r²SCAN+D3(BJ) predicts that hexagonal ReSeTe (space group P63mc) has a heat of formation of 0.04 eV atom⁻¹. GGA-PBEsol predicts that orthorhombic CuPtNi2Al2 (space group Amm2) has a density of states N(E) averaged over approximately E_F ± 0.2 eV of 0.434 states/eV per atom. HSE gives cubic MgPd2Ga (space group Fm-3m) a bulk modulus B of 128 GPa. rVV10 gives C6H8Br4Hg2N2 (space group P-1) a G_VRH of 4.87 GPa, a polycrystalline Young's modulus (Hill) of 13.05 GPa and a Poisson's ratio (Voigt–Reuss–Hill average) of 0.341. r²SCAN predicts that monoclinic Sr2PbB3P3O15 (space group C2) has an average volume per atom of 11.7 Å³/atom. HSE gives tetragonal Hf3Ru2Ni (space group I4/mmm) (I4/mmm order with 56% unlike pairs) a calculated electronic band gap of 0.00 eV. BLYP predicts that Rb3TcH6 (space group Fm-3m) has a calculated electronic band gap of 0.00 eV. mBEEF predicts that trigonal Ti6CO2 (space group P-31m) has a heat of formation of -1.49 eV atom⁻¹.